Calculated properties

Calculations on MgCr2O2(PO4)2 in P1 with r2SCAN+U yield a nearest-neighbour bond length d(P–O) of 1.52 angstrom, a nearest-neighbour bond length d(Cr–O) of 1.72 angstrom and a nearest-neighbour bond length d(Mg–O) of 1.96 angstrom.